Computed values

HSE06 on r2SCAN+rVV10 geometries run on isolated slab with 6 metal-atom layers built from bulk ferroelectric Pca21 Hf0.5Zr0.5O2 in the (001) orientation, P ∥ c, alternating Hf/Zr planes, 1 H2O(ads) per face and 1 H⁺ moved (P+ face → P− face) per 26 Å² (remark: not checked against measurements; rough, as the bare film leaves this phase) finished: H2O uptake energy per cell with respect to the clean slab (negative values favor uptake) = -2.025 eV
PBE0-D3(BJ)//ωB97X-D3(BJ) run on gaseous Sc(NMe2)3, name: tris(dimethylamido)scandium (remark: not checked against measurements) finished: first vertical ionization energy = 7.01 eV, adiabatic ionization energy = 6.88 eV, electron affinity E(optimized neutral) − E(optimized anion) = 0.34 eV, anion vertical detachment energy = 0.56 eV
RPBE//r2SCAN+rVV10 run on hydroxylated β-Ga2O3(010) with a terminal-OH coverage of 5.8 per nm² and a bridging-OH coverage of 5.8 per nm², reaction O-H* + WF6 → O-WF5* + HF (first ligand exchange), 1.37 nm² simulation cell (remark: r2SCAN+rVV10 missed its lab check on barriers; a higher saddle may lie on the way; a lower path may exist) finished: apparent barrier referenced to separated reactants = 0.85 eV, activation energy of the reverse step, largest rise from a minimum to a saddle = 0.87 eV, overall kinetic barrier for reaction and desorption (largest cumulative climb between any state and a later one) = 0.85 eV
rev-vdW-DF2 run on SiI3CH3 on a C54 TiSi2(131) surface terminated by both Si and Ti atoms (indexed with a < b < c) (remark: this method missed its lab check; an adsorbate has partly split; some starts fell apart, so it may be short-lived) finished: adsorption energy E_ads (negative = bound) = -2.74 eV, formation energy ΔEf with respect to gaseous CH4, SiH4, HI and H2 = -4.70 eV
PBEsol on HSE06 geometries run on sapphire (Al2O3), hafnium–magnesium defect pair (Hf_Al–Mg_Al), charge +1, spin 1/2, about C1 symmetry, nucleus: O with 3 Al at 1.86 to 1.95 Å and 1 Mg at 2.10 Å, 2.71 Å from the atom with the most spin finished: isotropic ¹⁷O hyperfine constant A_iso = -1.76 MHz, uniaxial hyperfine constant b of the oxygen-17 nucleus (A∥ = a + 2b) = -5.26 MHz, ¹⁷O nuclear quadrupole coupling e²Qq/h = 2.77 MHz, net spin within the atom's Voronoi cell = 0.031 electrons
LAK on r2SCAN geometries run on non-crystalline Ga-Zn oxide of metal composition Ga:Zn = 1:5, O atom (bonded to 3 Zn at 1.85 to 1.88 Å), undefected host, quenched structure no. 3 (remark: such values missed their lab check; a learned potential made the glass) finished: ¹⁷O quadrupolar coupling constant C_Q = 4.44 MHz
r2SCAN+rVV10 run on InMe3 adsorbed on graphite(0001), coverage 0.77 × 10¹⁴ cm⁻², molecular state (remark: not checked against measurements) finished: adsorption energy (negative if bound) = -0.63 eV
rev-vdW-DF2 run on solid Ga(iPr-guan)2Cl, molecular crystal, SG P21/c, 4 f.u./primitive cell, hypothetical packing modeled on the Al analog finished: mass per unit volume = 1.282 g/cm³, unique-axis lattice constant = 9.574 Å
DD-r2SCAN run on wurtzite BeO, lithium–lithium defect pair (Li_Be–Li_Be), lowest-energy structure taken separately for each charge (remark: not checked against measurements) finished: lowest eigenvalue of the elastic dipole tensor in charge state 0 (positive for lattice expansion) = 4.6 eV, intermediate principal elastic dipole component, charge 0 (sign convention: positive = expansive) = 20.7 eV, maximum eigenvalue of the elastic dipole tensor Pij for q = 0 (positive = expansive) = 24.2 eV
r2SCAN on r2SCAN+rVV10 geometries run on hydrogen-free a-SiOC containing 9 at.% carbon (Si42C10O64 cell), reaction Si-O + H2S → Si-SH + H-O of one molecule with one Si-O bond, scission of a representative 1.66 Å bond, with 3 O and 1 C around the attacked silicon and 2 Si subtending 129° at the leaving oxygen (remark: barely checked against measurements; the glass is a bond-switching model; probably about 0.2 eV too low, to judge by coupled cluster on molecules; a higher saddle may lie on the way) finished: transition state energy ETS (referenced to the free gas and pristine glass) = 2.73 eV, activation energy relative to the molecule's lowest-energy state next to the bond = 2.84 eV
HSE06 on r2SCAN geometries run on non-crystalline Ga-Zn oxide of metal composition Ga:Zn = 5:1, O atom (neighbours Ga at 1.87 Å (which has 5 O), Zn at 1.93 Å (4 O), Zn at 2.10 Å (4 O); 2.51 Å from the defect) at an O vacancy holding two H (charge +1; as two H on metals; the missing O was bonded to 2 Ga and 1 Zn; nearest metals Ga at 1.8 Å, Ga at 2.2 Å, Zn at 2.3 Å, Ga at 2.9 Å and Ga at 3.2 Å) (remark: a learned potential made the glass; the structure isn't a minimum in HSE06; this form is never the stable one in HSE06) finished: spin-up minus spin-down s-electron count in the atomic PAW sphere = 0.002 electrons, p-orbital spin population in the atom's PAW sphere = 0.057 electrons
r2SCAN+rVV10//rev-vdW-DF2 run on adsorbed CH2N on Si/Ti-terminated Ti5Si3(0001) (remark: the same calculation in rev-vdW-DF2 missed its lab check; run without spin, with rev-vdW-DF2's change with spin added; the program warned about an electronic state) finished: formation energy referenced to gas-phase CH4, NH3 and H2 = -0.53 eV